DFT results

When a neutral Bi-site vacancy in rhombohedral LiBiSe$_{2}$ (R-3m) (under bismuth-rich conditions) is calculated with r2SCAN+rVV10, the energy of formation is 3.15 eV.
When a neutral S vacancy in NaSr4SiS4 (C2) (S-rich) is calculated with r2SCAN meta-GGA, the energy of formation is 4.83 eV.
We ran r2SCAN+rVV10 on a neutral Te-site vacancy in monoclinic KBa$_{7}$Bi$_{2}$SbTe$_{3}$ (P2$_{1}$/m) (under tellurium-rich conditions) and found that its energy of formation is 4.50 eV.
When a neutral I-site vacancy in trigonal KBa$_{2}$BiI$_{2}$ (P-3m1) (under iodine-rich conditions) is calculated with r2SCAN+rVV10, the energy of formation is 3.83 eV.
When a neutral Ni-site vacancy in orthorhombic TiNi$_{2}$Pt (Cmcm) (under nickel-rich conditions) is calculated with r2SCAN meta-GGA, the energy of formation is 1.63 eV.
We ran r2SCAN meta-GGA on a neutral N-site vacancy in tetragonal Ti$_{10}$Mo$_{6}$N$_{15}$ (P4/mmm) (under nitrogen-rich conditions) and found that its energy of formation is -0.15 eV.
We ran r2SCAN meta-GGA on a neutral N-site vacancy in orthorhombic LaYN$_{2}$ (Pna2$_{1}$) (under nitrogen-rich conditions) and found that its energy of formation is 3.83 eV.
We ran r2SCAN+rVV10 on a neutral Ag-site vacancy in monoclinic Cs$_{6}$Ag$_{3}$Ta$_{2}$SbTe$_{12}$ (C2/c) (under silver-rich conditions) and found that its energy of formation is 1.14 eV.
We ran DFT (PBEsol) on a neutral O-site vacancy in cubic K$_{2}$BiPaO$_{6}$ (Fm-3m) (under oxygen-rich conditions) and found that its energy of formation is 2.10 eV.
When a neutral Pd-site vacancy in orthorhombic Pt$_{2}$PdSi (Pnma) (under palladium-rich conditions) is calculated with r2SCAN meta-GGA, the energy of formation is 1.09 eV.
When a neutral Mg-site vacancy in triclinic Ag$_{4}$Mg$_{8}$ZnAl$_{3}$Te$_{16}$ (P1) (under magnesium-rich conditions) is calculated with r2SCAN meta-GGA, the energy of formation is 2.60 eV.
When a neutral In-site vacancy in orthorhombic lithium indium sulfide (under indium-rich conditions) is calculated with r2SCAN+rVV10, the energy of formation is 5.38 eV.